Computed values

| crystal | space group | method | ε∞ (r2SCAN) | measured |
|---|---|---|---|---|
| TlSe-type TlInSe₂ | - | DFT (r2SCAN) | 7.95 | - |
| rhombohedral Rh₃InSnSe₂ | R3̄m | DFT (r2SCAN) | 33.75 | - |
| rhombohedral CdAlAsSe | R3m | DFT (r2SCAN) | 7.42 | - |
| tetragonal AlNbO₄ | I4₁md | DFT (r2SCAN) | 4.77 | - |
| orthorhombic BiAsS₃ | Pna2₁ | DFT (r2SCAN) | 8.24 | - |
| fergusonite YNbO₄ | - | DFT (r2SCAN) | 4.47 | - |
| cubic TiSiO₄ | F4̄3m | DFT (r2SCAN) | 2.46 | - |
| cubic Ba₆CeO₈ | Fm3̄m | DFT (r2SCAN) | 3.71 | - |
| monoclinic As₂TeSe₂ | P2₁/c | DFT (r2SCAN) | 9.18 | - |
| tetragonal Mg₃CdS₄ | I4̄2m | DFT (r2SCAN) | 4.12 | - |
| orthorhombic CuCd₂GaSe₄ | Pmn2₁ | DFT (r2SCAN) | 7.89 | - |
| tetragonal SiO₂ | I4̄2d | DFT (r2SCAN) | 2.15 | SiO2 (amorphous): electronic permittivity 2.25 |
| orthorhombic BiCuPdS₃ | P2₁2₁2₁ | DFT (r2SCAN) | 18.30 | - |
| ZrRhAs | F-43m | DFT (r2SCAN) | 15.40 | - |
| orthorhombic Cd₂SnO₄ | Pbam | DFT (r2SCAN) | 4.69 | - |
| Tl4V2O7 | P-3m1 | DFT (r2SCAN) | 4.99 | - |